Relaxed structures from a DFT study of Cl at the Σ11 (113)[1-10] symmetric tilt grain boundary in fcc Au

They can include metastable forms and reference structures, such as a clean host or a free molecule. Learned potentials proposed many of the starting structures, and made any amorphous part.

A periodic cell (Au107Cl), relaxed in r2SCAN:
108
Lattice="12.3734 0 0 0 12.3734 0 0 0 12.3734" pbc="T T T"
Au 4.152 0.005 0.003
Cl 8.232 0.003 0.012
Au 12.34 0.007 0.002
Au 2.06 2.055 0
Au 6.146 2.109 0.003
Au 10.347 2.108 0.002
Au 8.243 4.107 0
Au 0.022 4.153 0.001
Au 4.102 4.152 0.003
Au 2.06 6.193 0.002
Au 6.195 6.197 0.003
Au 10.298 6.189 0
Au 0.017 8.234 0
Au 4.098 8.232 0.002
Au 8.25 8.279 0.004
Au 2.058 10.329 0.004
Au 6.142 10.274 0.002
Au 10.345 10.28 0.001
Au 2.06 0.005 2.056
Au 6.144 0.009 2.106
Au 10.348 0.009 2.102
Au 0.005 2.069 2.067
Au 4.116 2.071 2.069
Au 8.247 2.114 2.107
Au 2.059 4.13 2.068
Au 6.182 4.139 2.069
Au 10.313 4.135 2.066
Au 4.124 6.193 2.07
Au 8.248 6.191 2.056
Au 12.369 6.191 2.067
Au 6.184 8.248 2.068
Au 10.312 8.247 2.067
Au 2.059 8.256 2.07
Au 0.002 10.316 2.067
Au 4.115 10.313 2.068
Au 8.249 10.277 2.103
Au 0.02 0.005 4.148
Au 4.103 0.006 4.148
Au 8.245 0.009 4.097
Au 2.06 2.072 4.125
Au 6.182 2.072 4.137
Au 10.313 2.07 4.133
Au -0.001 4.129 4.127
Au 4.122 4.129 4.128
Au 2.059 6.192 4.129
Au 6.182 6.192 4.124
Au 10.315 6.191 4.123
Au 8.248 8.234 4.148
Au 4.123 8.256 4.127
Au 12.369 8.253 4.127
Au 2.06 10.312 4.124
Au 6.183 10.316 4.133
Au 10.31 10.315 4.133
Au 8.25 4.152 4.152
Au 2.061 0.006 6.189
Au 6.194 0.005 6.192
Au 10.3 0.006 6.187
Au 4.124 2.071 6.189
Au 8.248 2.056 6.192
Au 12.369 2.071 6.19
Au 2.061 4.13 6.19
Au 6.18 4.13 6.19
Au 10.314 4.13 6.19
Au -0.001 6.19 6.189
Au 4.121 6.194 6.188
Au 8.247 6.193 6.189
Au 2.059 8.255 6.188
Au 6.179 8.255 6.189
Au 10.314 8.255 6.188
Au 4.125 10.314 6.188
Au 8.246 10.33 6.188
Au 12.37 10.313 6.189
Au 0.017 0.006 8.23
Au 4.1 0.006 8.23
Au 6.184 2.071 8.246
Au 10.31 2.068 8.246
Au 8.246 4.152 8.231
Au 2.06 6.193 8.248
Au 8.245 8.234 8.226
Au 12.372 8.255 8.25
Au 6.181 10.315 8.245
Au 10.313 10.315 8.243
Au 8.249 0.003 8.282
Au 2.06 2.073 8.254
Au 4.123 4.132 8.251
Au 12.369 4.129 8.251
Au 6.179 6.194 8.255
Au 10.311 6.193 8.254
Au 4.121 8.256 8.25
Au 2.06 10.314 8.253
Au 2.058 0.006 10.322
Au 6.144 0.003 10.275
Au 10.342 0.005 10.278
Au 0.003 2.071 10.309
Au 4.117 2.069 10.31
Au 8.245 2.105 10.278
Au 2.059 4.129 10.308
Au 6.182 4.139 10.31
Au 10.308 4.136 10.31
Au 4.124 6.194 10.31
Au 8.246 6.195 10.321
Au 12.368 6.192 10.307
Au 10.31 8.248 10.309
Au 2.06 8.256 10.309
Au 6.182 8.251 10.31
Au 0.002 10.316 10.309
Au 4.114 10.317 10.31
Au 8.247 10.275 10.273

A periodic cell (Au108Cl), relaxed in r2SCAN:
109
Lattice="12.3734 0 0 0 12.3734 0 0 0 12.3734" pbc="T T T"
Au 4.112 0.002 0.008
Au 2.075 2.061 0.012
Au 6.204 2.058 0.008
Au 0.001 4.131 0.009
Au 4.162 4.125 0.038
Au 2.066 6.219 0.04
Au 6.15 6.232 0.023
Au 10.317 6.173 0.008
Au 4.166 8.208 0.022
Au 8.253 8.219 0.038
Au 12.37 8.257 0.008
Au 6.156 10.31 0.037
Au 10.322 10.305 0.012
Au 8.245 12.372 0.008
Au 9.949 2.418 0.353
Au 0.367 12.028 0.366
Au 10.311 0.003 2.082
Au 0.002 2.065 2.083
Au 4.163 2.089 2.077
Au 2.049 4.105 2.055
Au 6.176 4.147 2.096
Au 0.026 6.217 2.076
Au 4.118 6.177 2.088
Au 8.233 6.204 2.095
Au 2.084 8.23 2.094
Au 10.288 8.214 2.076
Au 6.199 8.259 2.091
Au 4.14 10.289 2.091
Au 8.268 10.329 2.058
Au 6.158 12.349 2.072
Au 2.223 0.037 2.233
Au 8.103 2.031 2.232
Au 10.348 4.272 2.228
Au 12.339 10.158 2.222
Au 12.37 0.005 4.122
Au 10.317 2.057 4.127
Au 4.119 4.141 4.126
Au 2.08 6.176 4.124
Au 6.18 6.196 4.144
Au 4.133 8.24 4.143
Au 8.238 8.258 4.126
Au 2.082 10.287 4.145
Au 6.198 10.295 4.123
Au 2.067 2.091 4.171
Au 6.152 2.076 4.175
Au 0.03 4.126 4.167
Au 8.229 4.149 4.152
Au 10.302 6.224 4.174
Au 0.013 8.209 4.171
Au 10.287 10.312 4.166
Au 8.247 12.347 4.17
Au 4.17 12.359 4.174
Au 10.314 0.002 6.212
Au 4.167 2.077 6.155
Au 8.247 2.088 6.165
Au 12.371 2.059 6.208
Au 2.083 4.146 6.184
Au 6.198 4.143 6.21
Au 10.283 4.128 6.165
Au 0.014 6.228 6.156
Au 4.133 6.192 6.191
Au 8.233 6.182 6.208
Au 6.179 8.243 6.187
Au 10.301 8.21 6.156
Au 2.078 8.255 6.205
Au 0.028 10.307 6.162
Au 4.116 10.292 6.206
Au 8.229 10.288 6.181
Au 2.068 12.342 6.158
Au 6.147 12.359 6.158
Au 8.089 0.031 8.102
Au 2.22 2.024 8.098
Au 12.332 4.282 8.103
Au 10.345 10.154 8.102
Au 10.314 2.065 8.25
Au 4.137 4.147 8.242
Au 2.08 6.196 8.239
Au 6.196 6.18 8.247
Au 8.227 8.237 8.239
Au 4.117 8.253 8.245
Au 6.172 10.287 8.241
Au 0.006 12.367 8.243
Au 6.152 2.089 8.257
Au 8.268 4.111 8.275
Au 10.284 6.227 8.258
Au 0.027 8.213 8.257
Au 2.049 10.326 8.274
Au 4.16 12.345 8.254
Au 9.964 12.032 9.949
Au 0.349 2.405 9.95
Au 2.072 -0.001 10.321
Au 6.201 0.005 10.326
Au 4.112 2.055 10.323
Au 8.241 2.064 10.32
Au 6.156 4.121 10.295
Au 10.309 4.139 10.321
Au 4.164 6.223 10.312
Au 8.25 6.226 10.295
Au 12.369 6.172 10.327
Au 2.062 8.209 10.291
Au 6.15 8.213 10.31
Au 10.32 8.265 10.328
Au 0.005 10.298 10.321
Au 4.157 10.31 10.294
Au 2.212 4.272 10.364
Au 8.105 10.163 10.359
Cl 11.347 1.028 11.358
Au 2.215 10.149 12.347
Au 8.095 4.288 12.353

A periodic cell (Au109Cl), relaxed in r2SCAN with the first 15 atoms held:
110
Lattice="7.2911 4.8364 0 -7.2911 4.8364 0 0 0 27.6438" pbc="T T T"
Au -3.645 2.45 0
Au -0.729 2.45 0
Au 2.187 2.449 0
Au -2.187 7.286 0
Au 0.729 7.286 0
Au -6.562 5.073 1.371
Au -3.646 5.074 1.371
Au -0.729 5.074 1.371
Au 2.187 5.074 1.371
Au 5.104 5.074 1.371
Au -6.562 5.073 26.273
Au -3.646 5.074 26.273
Au -0.729 5.074 26.273
Au 2.187 5.074 26.273
Au 5.104 5.074 26.273
Au -2.188 2.868 2.511
Au 0.726 2.867 2.51
Au 3.644 2.867 2.509
Au -0.728 7.703 2.509
Au 2.19 7.703 2.51
Au -0.731 0.676 3.828
Au -5.105 5.513 3.829
Au -2.188 5.511 3.829
Au 0.729 5.513 3.829
Au 3.646 5.513 3.828
Au -3.645 3.3 5.019
Au -0.731 3.3 5.019
Au 2.187 3.302 5.016
Au -2.188 8.135 5.013
Au 0.728 8.139 5.016
Au 0.722 1.106 6.29
Au -3.646 5.943 6.291
Au -0.73 5.943 6.291
Au 2.193 5.942 6.29
Au 5.103 5.938 6.301
Au -5.106 3.74 7.501
Au -2.189 3.734 7.506
Au 0.729 3.74 7.501
Au 3.649 3.734 7.506
Au -0.735 8.57 7.506
Au -0.737 1.535 8.783
Au 2.165 1.543 8.754
Au -2.188 6.365 8.766
Au 0.749 6.38 8.755
Au 3.651 6.372 8.783
Au 5.103 4.14 10.002
Au -3.658 4.156 9.97
Au -0.719 4.156 9.969
Au 2.186 4.183 9.977
Au 0.728 9.019 9.977
Au -3.675 6.805 11.222
Au -0.702 6.805 11.224
Au -2.189 1.898 11.286
Au 0.731 1.996 11.301
Au 2.183 6.833 11.301
Au -2.188 4.446 12.4
Au -5.09 4.641 12.453
Au 0.713 4.642 12.453
Au 3.63 4.572 12.456
Au 6.575 4.572 12.456
Au -0.748 2.32 13.833
Au 2.109 2.453 13.832
Cl -2.195 6.8 13.812
Au 3.66 7.157 13.833
Au 0.802 7.289 13.832
Au -5.088 4.636 15.203
Au 0.708 4.636 15.203
Au 3.625 4.571 15.201
Au 6.577 4.57 15.201
Au -2.189 4.454 15.261
Au -2.189 1.898 16.373
Au 0.732 1.993 16.36
Au -3.671 6.802 16.426
Au -0.708 6.802 16.424
Au 2.18 6.83 16.36
Au 5.102 4.138 17.652
Au -3.658 4.156 17.685
Au -0.72 4.156 17.686
Au 2.189 4.18 17.677
Au 0.723 9.016 17.677
Au -0.737 1.535 18.87
Au 2.165 1.541 18.897
Au -2.189 6.364 18.884
Au 0.747 6.377 18.897
Au 3.65 6.371 18.87
Au -2.189 3.733 20.148
Au 3.647 3.732 20.147
Au -0.735 8.569 20.147
Au -5.107 3.737 20.15
Au 0.728 3.738 20.15
Au 5.102 5.938 21.347
Au 0.72 1.105 21.359
Au -3.647 5.941 21.357
Au -0.731 5.941 21.357
Au 2.193 5.941 21.359
Au -3.646 3.299 22.631
Au -0.731 3.299 22.631
Au 2.187 3.3 22.633
Au -2.189 8.135 22.636
Au 0.727 8.136 22.633
Au -0.732 0.675 23.819
Au -5.104 5.511 23.817
Au -2.188 5.511 23.818
Au 0.727 5.511 23.817
Au 3.646 5.511 23.819
Au -2.188 2.868 25.136
Au 0.727 2.866 25.135
Au 3.645 2.868 25.139
Au -0.729 7.704 25.138
Au 2.189 7.702 25.135

A periodic cell (Au109Cl), relaxed in r2SCAN with the first 15 atoms held:
110
Lattice="7.2911 4.8364 0 -7.2911 4.8364 0 0 0 27.6438" pbc="T T T"
Au -3.645 2.45 0
Au -0.729 2.45 0
Au 2.187 2.449 0
Au -2.187 7.286 0
Au 0.729 7.286 0
Au -6.562 5.073 1.371
Au -3.646 5.074 1.371
Au -0.729 5.074 1.371
Au 2.187 5.074 1.371
Au 5.104 5.074 1.371
Au -6.562 5.073 26.273
Au -3.646 5.074 26.273
Au -0.729 5.074 26.273
Au 2.187 5.074 26.273
Au 5.104 5.074 26.273
Au -2.187 2.871 2.508
Au 0.729 2.871 2.508
Au 3.648 2.87 2.513
Au -0.729 7.704 2.513
Au 2.186 7.706 2.513
Au -0.729 0.686 3.828
Au -5.103 5.521 3.831
Au -2.187 5.527 3.836
Au 0.729 5.527 3.836
Au 3.646 5.522 3.831
Au -3.641 3.316 5.01
Au -0.728 3.319 5.019
Au 2.184 3.316 5.01
Au -2.181 8.157 5.027
Au 0.724 8.156 5.027
Au 0.726 1.133 6.298
Au -3.643 5.967 6.3
Au -0.728 5.97 6.311
Au 2.186 5.967 6.3
Au 5.109 5.97 6.298
Au -5.1 3.762 7.484
Au -2.182 3.768 7.502
Au 0.726 3.767 7.502
Au 3.644 3.762 7.484
Au -0.728 8.61 7.527
Au -0.728 1.555 8.804
Au 2.193 1.578 8.77
Au -2.179 6.43 8.799
Au 0.723 6.43 8.799
Au 3.643 6.415 8.77
Au -3.664 4.233 9.945
Au 2.209 4.233 9.945
Au -0.727 4.19 9.956
Au 5.117 4.22 10.013
Au 0.719 9.057 10.014
Au -2.243 2.052 11.244
Au 0.789 2.051 11.244
Au -3.595 6.895 11.313
Au -0.727 6.897 11.327
Au 2.141 6.895 11.312
Au -2.166 4.643 12.418
Au 0.712 4.643 12.418
Au -5.024 4.659 12.426
Au 3.569 4.66 12.426
Cl 6.564 4.909 12.838
Au 2.193 2.371 13.814
Au -0.727 2.622 13.832
Au 3.644 7.208 13.813
Au -2.209 7.11 13.864
Au 0.755 7.11 13.864
Au -5.131 4.535 15.18
Au -2.247 4.542 15.22
Au 0.793 4.542 15.22
Au 3.677 4.534 15.18
Au 6.564 4.412 15.332
Au -2.169 1.896 16.315
Au 0.715 1.896 16.315
Au -0.727 6.658 16.383
Au -3.667 6.751 16.362
Au 2.213 6.751 16.361
Au -3.642 4.107 17.678
Au -0.727 4.079 17.672
Au 2.187 4.107 17.678
Au 5.086 4.093 17.687
Au 0.75 8.929 17.687
Au -0.727 1.478 18.847
Au 2.181 1.493 18.86
Au -2.19 6.311 18.871
Au 0.735 6.311 18.871
Au 3.656 6.329 18.86
Au -5.101 3.69 20.139
Au -2.182 3.684 20.148
Au 0.726 3.684 20.148
Au 3.646 3.69 20.139
Au -0.728 8.518 20.142
Au 0.728 1.063 21.342
Au -3.646 5.903 21.349
Au -0.728 5.902 21.349
Au 2.19 5.903 21.349
Au 5.107 5.899 21.342
Au -3.646 3.27 22.624
Au -0.728 3.269 22.635
Au 2.19 3.27 22.624
Au -2.187 8.107 22.627
Au 0.73 8.107 22.627
Au -0.729 0.656 23.813
Au -5.104 5.493 23.813
Au -2.187 5.492 23.816
Au 0.73 5.492 23.816
Au 3.647 5.493 23.813
Au -2.188 2.858 25.134
Au 0.73 2.858 25.134
Au 3.647 2.86 25.134
Au -0.729 7.697 25.134
Au 2.186 7.696 25.134

A periodic cell (Au109Cl), relaxed in r2SCAN with the first 15 atoms held:
110
Lattice="7.2911 4.8364 0 -7.2911 4.8364 0 0 0 27.6438" pbc="T T T"
Au -3.645 2.45 0
Au -0.729 2.45 0
Au 2.187 2.449 0
Au -2.187 7.286 0
Au 0.729 7.286 0
Au -6.562 5.073 1.371
Au -3.646 5.074 1.371
Au -0.729 5.074 1.371
Au 2.187 5.074 1.371
Au 5.104 5.074 1.371
Au -6.562 5.073 26.273
Au -3.646 5.074 26.273
Au -0.729 5.074 26.273
Au 2.187 5.074 26.273
Au 5.104 5.074 26.273
Au -2.187 2.865 2.514
Au 0.728 2.863 2.51
Au 3.645 2.861 2.507
Au -0.729 7.699 2.511
Au 2.187 7.701 2.514
Au -0.735 0.665 3.823
Au -5.101 5.504 3.832
Au -2.19 5.504 3.832
Au 0.735 5.502 3.823
Au 3.646 5.501 3.833
Au -3.646 3.287 5.022
Au -0.727 3.288 5.019
Au 2.192 3.285 5.02
Au -2.192 8.121 5.02
Au 0.727 8.124 5.019
Au 0.723 1.085 6.275
Au -3.645 5.917 6.306
Au -0.723 5.921 6.275
Au 2.19 5.923 6.294
Au 5.101 5.923 6.294
Au -5.109 3.721 7.504
Au -2.182 3.721 7.505
Au 0.743 3.72 7.503
Au 3.646 3.687 7.522
Au -0.743 8.556 7.503
Au 3.646 6.317 8.748
Au -0.704 1.54 8.754
Au 2.199 1.516 8.803
Au -2.199 6.352 8.803
Au 0.704 6.377 8.754
Au -3.645 4.112 9.961
Au 2.191 4.125 9.978
Au 5.101 4.126 9.978
Au -0.725 4.17 9.972
Au 0.725 9.006 9.972
Au -2.202 1.933 11.236
Au 2.203 6.769 11.235
Au 0.676 1.944 11.298
Au -0.676 6.781 11.298
Cl -3.645 6.657 11.76
Au -5.224 4.464 12.456
Au -2.066 4.464 12.456
Au 0.796 4.562 12.451
Au 6.496 4.562 12.451
Au 3.646 4.664 12.462
Au -0.767 2.332 13.838
Au -3.645 2.422 13.848
Au 0.768 7.169 13.838
Au 2.071 2.455 13.98
Au -2.07 7.291 13.98
Au -5.087 4.64 15.193
Au -2.204 4.64 15.193
Au 0.689 4.633 15.219
Au 3.646 4.622 15.208
Au 6.602 4.633 15.219
Au -2.197 1.998 16.363
Au 0.706 1.986 16.416
Au -3.645 6.833 16.388
Au -0.705 6.823 16.416
Au 2.197 6.834 16.363
Au -3.645 4.194 17.675
Au -0.737 4.183 17.684
Au 2.186 4.187 17.677
Au 5.105 4.187 17.677
Au 0.738 9.02 17.684
Au -0.736 1.556 18.878
Au 2.187 1.56 18.886
Au -2.187 6.397 18.886
Au 0.737 6.392 18.878
Au 3.646 6.396 18.862
Au -5.101 3.75 20.148
Au -2.19 3.75 20.149
Au 3.646 3.755 20.148
Au 0.729 3.752 20.152
Au -0.729 8.588 20.152
Au 0.729 1.117 21.356
Au -3.646 5.956 21.356
Au -0.729 5.954 21.357
Au 2.189 5.957 21.35
Au 5.102 5.957 21.35
Au -3.646 3.309 22.635
Au -0.729 3.307 22.632
Au 2.189 3.309 22.635
Au -2.189 8.145 22.635
Au 0.729 8.144 22.632
Au -0.731 0.681 23.818
Au -5.104 5.517 23.819
Au -2.187 5.517 23.819
Au 0.731 5.517 23.818
Au 3.646 5.515 23.815
Au -2.187 2.87 25.135
Au 0.73 2.868 25.135
Au 3.645 2.869 25.138
Au -0.731 7.704 25.135
Au 2.187 7.706 25.135

A periodic cell (Au109Cl), relaxed in r2SCAN with the first 15 atoms held:
110
Lattice="7.2911 4.8364 0 -7.2911 4.8364 0 0 0 27.6438" pbc="T T T"
Au -3.645 2.45 0
Au -0.729 2.45 0
Au 2.187 2.449 0
Au -2.187 7.286 0
Au 0.729 7.286 0
Au -6.562 5.073 1.371
Au -3.646 5.074 1.371
Au -0.729 5.074 1.371
Au 2.187 5.074 1.371
Au 5.104 5.074 1.371
Au -6.562 5.073 26.273
Au -3.646 5.074 26.273
Au -0.729 5.074 26.273
Au 2.187 5.074 26.273
Au 5.104 5.074 26.273
Au -2.187 2.865 2.515
Au 0.725 2.865 2.503
Au 3.649 2.867 2.511
Au -0.733 7.703 2.511
Au 2.192 7.701 2.503
Au -0.732 0.676 3.834
Au -5.105 5.509 3.829
Au -2.187 5.508 3.83
Au 0.73 5.509 3.829
Au 3.649 5.512 3.834
Au -3.639 3.294 5.021
Au -0.735 3.294 5.021
Au 2.172 3.294 4.989
Au -2.187 8.133 5.018
Au 0.745 8.13 4.989
Au 0.727 1.114 6.302
Au -3.649 5.937 6.293
Au -0.726 5.937 6.293
Au 5.104 5.916 6.327
Au 2.19 5.95 6.302
Au -2.187 3.705 7.502
Au 3.621 3.726 7.475
Au -5.113 3.758 7.499
Au 0.739 3.758 7.499
Au -0.704 8.563 7.475
Au -0.7 1.569 8.783
Au 2.217 1.562 8.808
Au -2.187 6.324 8.762
Au 0.7 6.398 8.808
Au 3.617 6.405 8.783
Cl 5.104 4.126 10.04
Au -3.623 4.161 10.004
Au -0.751 4.161 10.004
Au 2.132 4.166 9.989
Au 0.785 9.002 9.989
Au 0.705 1.932 11.306
Au 2.213 6.769 11.306
Au -2.187 2.01 11.364
Au -3.692 6.759 11.36
Au -0.682 6.759 11.36
Au -5.11 4.538 12.483
Au 0.737 4.538 12.483
Au -2.187 4.623 12.501
Au 3.606 4.592 12.511
Au 6.603 4.592 12.511
Au -2.187 7.237 13.825
Au 2.186 2.34 13.859
Au -0.73 2.358 13.858
Au 0.731 7.177 13.859
Au 3.647 7.194 13.858
Au -5.099 4.562 15.226
Au -2.187 4.567 15.23
Au 0.726 4.562 15.226
Au 3.656 4.564 15.239
Au 6.552 4.564 15.239
Au -2.187 1.944 16.376
Au 0.734 1.936 16.361
Au -3.639 6.773 16.362
Au -0.735 6.773 16.362
Au 2.183 6.772 16.361
Au -3.646 4.135 17.684
Au -0.728 4.135 17.684
Au 2.189 4.134 17.678
Au 5.104 4.135 17.692
Au 0.728 8.97 17.678
Au -0.725 1.517 18.869
Au 2.189 1.514 18.869
Au -2.187 6.348 18.871
Au 0.728 6.351 18.869
Au 3.642 6.354 18.869
Au -5.108 3.716 20.148
Au 0.733 3.716 20.148
Au 3.647 3.713 20.149
Au -0.73 8.549 20.149
Au -2.187 3.714 20.151
Au 5.104 5.925 21.349
Au 0.727 1.087 21.352
Au -3.646 5.924 21.353
Au -0.728 5.924 21.353
Au 2.19 5.923 21.352
Au -3.647 3.284 22.629
Au -0.728 3.284 22.629
Au 2.189 3.286 22.632
Au -2.187 8.123 22.634
Au 0.728 8.123 22.632
Au -0.731 0.665 23.817
Au -5.103 5.502 23.817
Au -2.187 5.502 23.816
Au 0.729 5.502 23.817
Au 3.648 5.501 23.818
Au -2.187 2.863 25.133
Au 0.729 2.862 25.137
Au 3.645 2.862 25.136
Au -0.729 7.698 25.135
Au 2.188 7.699 25.137

A periodic cell (Au110Cl), relaxed in r2SCAN with the first 15 atoms held:
111
Lattice="7.2911 4.8364 0 -7.2911 4.8364 0 0 0 27.6438" pbc="T T T"
Au -3.645 2.45 0
Au -0.729 2.45 0
Au 2.187 2.449 0
Au -2.187 7.286 0
Au 0.729 7.286 0
Au -6.562 5.073 1.371
Au -3.646 5.074 1.371
Au -0.729 5.074 1.371
Au 2.187 5.074 1.371
Au 5.104 5.074 1.371
Au -6.562 5.073 26.273
Au -3.646 5.074 26.273
Au -0.729 5.074 26.273
Au 2.187 5.074 26.273
Au 5.104 5.074 26.273
Au -2.187 2.871 2.487
Au 0.727 2.87 2.489
Au 3.644 2.869 2.485
Au -0.729 7.707 2.487
Au 2.188 7.706 2.482
Au -0.732 0.691 3.797
Au -5.104 5.529 3.797
Au -2.186 5.525 3.798
Au 0.729 5.524 3.798
Au 3.645 5.525 3.794
Au -3.646 3.324 4.965
Au -0.728 3.325 4.975
Au 2.19 3.324 4.974
Au -2.192 8.155 4.97
Au 0.728 8.16 4.959
Au 0.723 1.146 6.222
Au -3.644 5.97 6.23
Au -0.718 5.977 6.231
Au 2.187 5.974 6.228
Au 5.095 5.968 6.229
Au -5.122 3.775 7.42
Au -2.19 3.764 7.428
Au 0.738 3.795 7.447
Au 3.645 3.778 7.448
Au -0.731 8.618 7.429
Au 2.169 1.583 8.646
Au -2.157 6.406 8.644
Au -0.733 1.584 8.657
Au 0.746 6.438 8.703
Au 3.619 6.409 8.684
Au -3.686 4.184 9.843
Au -0.719 4.237 9.886
Au 2.194 4.242 9.929
Au 5.098 4.201 9.911
Au 0.703 9.081 9.915
Au -3.61 6.86 11.026
Au -2.173 1.968 11.079
Au 0.732 2.064 11.124
Au -0.749 6.887 11.167
Au 2.099 6.961 11.245
Au -2.264 4.441 12.254
Au -5.03 4.868 12.33
Au 0.739 4.63 12.391
Au 6.484 4.7 12.393
Au 3.557 4.9 12.358
Au -1.075 2.294 13.839
Au 1.557 2.322 13.825
Au -3.74 2.527 13.813
Cl 4.084 2.743 13.849
Au -1.046 6.194 13.842
Au 0.914 7.881 13.797
Au 0.74 4.621 15.266
Au 6.5 4.681 15.258
Au -5.046 4.848 15.312
Au 3.558 4.918 15.275
Au -2.282 4.428 15.401
Au 2.096 6.96 16.394
Au 0.739 2.055 16.53
Au -0.744 6.875 16.505
Au -2.163 1.954 16.577
Au -3.605 6.825 16.63
Au 2.205 4.231 17.71
Au 5.095 4.188 17.732
Au 0.702 9.072 17.737
Au -3.689 4.167 17.811
Au -0.716 4.225 17.764
Au 0.755 6.425 18.948
Au -0.731 1.574 18.995
Au 2.171 1.574 19.005
Au -2.156 6.394 19.011
Au 3.622 6.398 18.964
Au -5.12 3.765 20.231
Au -2.188 3.755 20.222
Au 0.742 3.786 20.2
Au 3.646 3.769 20.197
Au -0.729 8.608 20.219
Au 0.723 1.139 21.426
Au -3.643 5.962 21.421
Au -0.715 5.968 21.416
Au 2.19 5.967 21.419
Au 5.096 5.961 21.418
Au -3.645 3.318 22.686
Au -0.727 3.319 22.672
Au 2.192 3.317 22.672
Au -2.191 8.149 22.676
Au 0.729 8.153 22.689
Au -0.733 0.686 23.849
Au -5.104 5.524 23.848
Au -2.183 5.521 23.848
Au 0.731 5.519 23.847
Au 3.646 5.521 23.851
Au -2.185 2.869 25.16
Au 0.729 2.87 25.155
Au 3.645 2.87 25.161
Au -0.73 7.706 25.159
Au 2.188 7.705 25.164

A periodic cell (Au110Cl), relaxed in r2SCAN with the first 15 atoms held:
111
Lattice="7.2911 4.8364 0 -7.2911 4.8364 0 0 0 27.6438" pbc="T T T"
Au -3.645 2.45 0
Au -0.729 2.45 0
Au 2.187 2.449 0
Au -2.187 7.286 0
Au 0.729 7.286 0
Au -6.562 5.073 1.371
Au -3.646 5.074 1.371
Au -0.729 5.074 1.371
Au 2.187 5.074 1.371
Au 5.104 5.074 1.371
Au -6.562 5.073 26.273
Au -3.646 5.074 26.273
Au -0.729 5.074 26.273
Au 2.187 5.074 26.273
Au 5.104 5.074 26.273
Au -2.187 2.88 2.478
Au 0.733 2.879 2.488
Au 3.646 2.88 2.491
Au -0.73 7.716 2.485
Au 2.188 7.717 2.482
Au -0.732 0.717 3.802
Au -5.102 5.559 3.797
Au -2.185 5.558 3.799
Au 0.735 5.554 3.798
Au 3.649 5.553 3.798
Au -3.641 3.363 4.96
Au -0.732 3.362 4.953
Au 2.193 3.371 4.978
Au -2.188 8.206 4.974
Au 0.741 8.199 4.955
Au 0.718 1.203 6.221
Au -3.635 6.045 6.226
Au -0.713 6.035 6.224
Au 2.204 6.038 6.243
Au 5.095 6.033 6.251
Au -5.079 3.846 7.417
Au -2.192 3.848 7.414
Au 0.72 3.861 7.416
Au -0.698 8.687 7.396
Au 3.63 3.862 7.459
Au 2.153 1.681 8.616
Au -0.743 1.697 8.702
Au -2.142 6.518 8.652
Au 0.769 6.521 8.692
Au 3.659 6.504 8.76
Au -0.744 4.346 9.845
Au 5.153 4.33 9.816
Au -3.639 4.311 9.877
Au 0.753 9.154 9.86
Au 2.153 4.379 9.967
Au -3.714 6.976 10.962
Au 0.779 2.129 11.152
Au -2.124 2.224 11.233
Au -0.666 6.994 11.176
Au 2.229 7.004 11.215
Au 6.714 4.851 12.332
Au -2.316 5.064 12.344
Au 0.343 4.524 12.391
Au -5.106 4.793 12.402
Cl 4.174 4.281 12.535
Au 2.367 5.677 13.639
Au -3.373 2.953 13.668
Au 0.458 7.528 13.751
Au -0.674 2.344 13.896
Au 2.124 2.293 13.964
Au -2.293 7.142 14.169
Au -5.141 4.536 15.225
Au 6.486 4.632 15.247
Au -2.092 4.655 15.32
Au 0.696 4.423 15.359
Au 3.687 4.419 15.617
Au -2.233 1.975 16.343
Au 2.197 6.757 16.353
Au 0.681 1.854 16.505
Au -0.644 6.791 16.462
Au -3.721 6.643 16.571
Au -3.662 4.053 17.732
Au 0.77 8.934 17.725
Au -0.769 4.096 17.779
Au 2.112 4.073 17.849
Au 5.199 4.068 17.838
Au 0.736 6.328 18.928
Au 3.649 6.284 18.885
Au 2.167 1.45 18.996
Au -0.75 1.482 18.95
Au -2.185 6.292 18.963
Au -5.093 3.663 20.214
Au -2.215 3.668 20.21
Au 0.693 3.676 20.242
Au 3.651 3.672 20.217
Au -0.693 8.511 20.23
Au 0.722 1.055 21.422
Au -3.646 5.891 21.417
Au -0.73 5.894 21.407
Au 2.189 5.891 21.38
Au 5.094 5.892 21.393
Au -3.648 3.26 22.683
Au -0.743 3.264 22.686
Au 2.186 3.265 22.674
Au -2.186 8.102 22.674
Au 0.734 8.096 22.684
Au -0.736 0.649 23.843
Au -5.104 5.489 23.85
Au -2.187 5.491 23.846
Au 0.732 5.483 23.838
Au 3.641 5.487 23.837
Au -2.189 2.854 25.162
Au 0.73 2.857 25.159
Au 3.645 2.859 25.158
Au -0.731 7.693 25.16
Au 2.186 7.69 25.159
